Computed values

| Formula | Space group | Case | Method | Adsorption energy of CO by RPBE [eV] |
|---|---|---|---|---|
| tetragonal AgRhMg2Sb2 | I-42d | - | RPBE | -1.31 |
| Rh2TiGa | P4/mmm | (111) surface | RPBE | -1.01 |